Simulation summary

With SCAN+rVV10, we obtain for a neutral native Ge interstitial in SnGe4O9 (C2) (28 atoms per supercell, pure elements as reference) (remark: doubtful: it includes the strain energy of another functional's geometry) a formation energy of 1.4 eV.

With r2SCAN, we obtain for TaVGe (P-62m) an a of 6.790 Å and a lattice parameter c of 3.462 Å.

Calculations on the (11-20) surface plane of Ba2AuCu (R3m) (d_slab = 9.1 Å) with HSE06 yield a theoretical E_gap of 0.0 eV.

With WC, we obtain for Pd6MgIn (Cmmm) a density of electronic states g(E) within roughly 0.4 eV on either side of the Fermi level of 0.773 states/eV per atom.